First-principles data

[hybrid DFT (HSE06)] Tm7P3S6 (space group P-31m, No. 162) (remark: 4f levels left out): calculated E_gap = 1.03 eV
[DFT (r2SCAN)] Sc2ReSi2 (space group Immm, No. 71): calculated E_gap = 0.00 eV